Calculated properties

epsilon-Au₃In, (100) slab, slab thickness = 7.1 Å
functional: DFT-PBE
density of states within about 0.2 eV of the Fermi level: 0.480 states/eV per atom

Ge₃Si₃N₈ (space group P-6), Bi_Ge defect, sublattice concentration 1/6
functional: AM05
calculated widest gap near the Fermi level: 1.129 eV
calculated gap between filled and empty levels: 0.000 eV

CaGa2C2 (space group P2/m), (110) surface, 7.7 Å film
functional: DFT-PBE
remark: doubtful
density of states within about 0.2 eV of the Fermi level: 0.268 states/eV per atom

CaTi₂O₅ (space group Pmmn), (010) slab, slab thickness = 5.9 Å
functional: DFT-PBE
mean distance to the nearest neighbour: 1.885 Å
distance between the film's outermost nuclei: 4.406 Å
shortest distance between two atoms: 1.723 Å

1T-SnSe₂ (space group P-3m1), isolated sheet, thickness of 3 layers
functional: DFT (r2SCAN)
ionization potential: 6.2 eV

Ga2TeSe (space group P63mc), sheet, 1 layer
functional: r2SCAN+D3(BJ)
hole mass (harmonic mean over directions): 0.202 m_e

CrNbO₄ (space group I-4m2)
functional: DFT (r2SCAN)
lattice constant a: 3.899 Å
lattice constant c: 9.465 Å

Ti₂CSi (space group Pmc2₁), (010) slab, slab thickness = 9.4 Å
functional: RPBE
density of states within about 0.2 eV of the Fermi level: 0.623 states/eV per atom

LiZnPTe3Se (space group P1)
functional: PET-OMAD-S (machine-learned potential)
remark: doubtful: the cell and its end members may not have kept one structure
energy of mixing from LiZnPTe4 and LiZnPSe4 in the I-4 structure: -9.427 meV/atom

MgInAl₂Si₂ (space group Pmn2₁), Sn_Si defect (next to 4 Al, 2 In and 3 Mg), sublattice concentration 1/8
functional: DFT (LDA)
substitution energy: 0.2 eV

GeSiO4 (space group Cmmm), (010) surface, 12.3 Å film
functional: PBE+D3(BJ)
remark: doubtful: it includes the strain energy of another functional's geometry
surface energy: 1.3 J/m²

monoclinic ZrO2 (space group P21/c), (010) surface, 10.4 Å film
functional: DFT-PBEsol
ionization potential: 3.6 eV